We ran optB86b-vdW on BaNiO3 (P63mc, hexagonal) (+3% strain applied along the [11-20] axis) and found that its calculated smallest direct gap is 1.249 eV.
When ordered Cs0.5Na0.5S (Imm2, orthorhombic) is calculated with GAM, the calculated band gap is 1.45 eV.